Calculated properties

Na2Ni(SeO3)2 in P-3 / r²SCAN+U / m_e* in the ab plane 4.0 m₀ / electron effective mass along the c axis 23 m₀
LiSb3O4Br2 in Amm2 / DFT (r2SCAN) / electron mass parallel to the b-axis 0.39 m₀ / electron effective mass along the a axis 0.52 m₀ / electron effective mass along the c axis 1.3 m₀
barićite (Mg3(PO4)2·8H2O) / r²SCAN+rVV10 / electron mass parallel to the b-axis 0.46 m₀ / m_e* at 13° from [10−1] 0.49 m₀ / m_e* at 28° from [101] 0.51 m₀
strontium phosphide (Sr3P2) in P-3m1 / r²SCAN+rVV10 / m_e* in the ab plane 0.53 m₀ / electron effective mass along the c axis 0.47 m₀
C11H11NO3S2 in P-1 / r²SCAN+rVV10 / conduction-band effective mass at 4° to the b direction 3.0 m₀ / electron mass in a direction 14° away from the perpendicular to the b–c plane 12 m₀ / electron mass 16° off the ab-plane normal 34 m₀
PuTeBr in Cmcm / r²SCAN+rVV10 / electron effective mass along the c axis 2.7 m₀ / electron effective mass along the a axis 8.0 m₀
C13H9ClOS in P21 / r²SCAN+rVV10 / electron mass parallel to the b-axis 2.3 m₀ / m_e* at 21° from [101] 2.7 m₀ / effective mass of electrons at an angle of 34° to the crystallographic a axis 4.5 m₀
RbHPO3F in P21/c / DFT (r2SCAN) / electron effective mass along a direction 3° from [001] 0.52 m₀ / electron mass in a direction 3° away from the perpendicular to the b–c plane 0.53 m₀ / electron mass parallel to the b-axis 0.54 m₀
UFrI6 in C2 / r²SCAN+U / electron mass parallel to the b-axis 8.3 m₀ / electron mass 4° off the ab-plane normal 16 m₀ / effective mass of electrons at an angle of 4° to the crystallographic a axis 32 m₀
Sr2NaIO6 in P21/c / DFT (r2SCAN) / electron mass parallel to the b-axis 0.60 m₀ / electron mass 19° off the ab-plane normal 0.67 m₀ / effective mass of electrons at an angle of 19° to the crystallographic a axis 0.71 m₀
In2TbRbI6 in R3 / r²SCAN+rVV10 / m_e* in the ab plane 3.7 m₀ / electron effective mass along the c axis 2.2 m₀
V4O3F9 in P1 / r²SCAN+U / electron mass parallel to the b-axis 3.0 m₀